When La2IrRu2Ni (C2/m) is calculated with r2SCAN, the mass density is 11.07 g cm⁻³, the ⟨dNN⟩ is 2.758 Å, the cell length a is 9.431 Å, the b-axis lattice constant is 5.103 Å, the cell length c is 5.389 Å and the β (conventional cell) is 122.3 deg. When IrNi2Sb6(11-20) surface (P-31m) (6.6 Å film) is calculated with HSE06, the workfunction is 4.61 eV. When LiAlSnSe4 (Imma) is calculated with PBEsol, the cell volume per atom is 22.9 Å³ per atom. We ran PET-OMAD-S (machine-learned potential) on Zr2WGe2(100) surface (P4/mbm) (13.6 Å film) and found that its surface energy σ is 2.29 J m-2.